| Compound | Case | Functional | Remark | Isotropic hyperfine parameter a(⁶⁹Ga) [MHz] | Anisotropic part (A∥ − a_iso)/2 of the ⁶⁹Ga hyperfine interaction [MHz] |
|---|---|---|---|---|---|
| GaN | pair made of lithium in an interstitial position and cadmium replacing gallium (Li_i–Cd_Ga), charge +1, spin 1/2, about Cs symmetry, nucleus: Ga with 4 N at 1.94 Å, 1.94 Å from the atom with the most spin, mean of 2 alike | PBEsol on HSE06 geometries | the isotropic part lacks core polarization | -41.9 | 2.23 |